Calculated properties

amorphous In-Ga-Zn-O (In:Ga:Zn = 1:1:4), O atom (bonded to 4 Zn; 3.86 Å from the defect) at interstitial H (charge -1; as a hydroxyl; nearest metals Zn at 2.2 Å, Zn at 2.7 Å, In at 2.7 Å, Zn at 2.7 Å and Zn at 2.8 Å) | DFT (r2SCAN) (remark: not checked against measurements; a learned potential made the glass; it may ionize in a larger cell; metals trap two of the electrons, and in HSE06 such forms are almost never as stable as charge +1; without the cell's charged background, about 0.2 eV higher per unit of positive charge; with the core hole its sign may differ) | initial-state O 1s binding-energy shift (relative to its element's mean in the defect-free film) 0.00 eV | initial-state O 1s binding-energy shift (relative to the same atom without the defect) 0.03 eV